According to AM05, orthorhombic ordered Ge₀.₂₅Si₀.₇₅O₂ (No. 71) (+1.5% shear deformation between [010] and [001]) has a calculated band gap of 3.41 eV.
According to PBE0, ZnCd2Hg3S3Te3 (Cm) has a calculated band gap of 0.80 eV.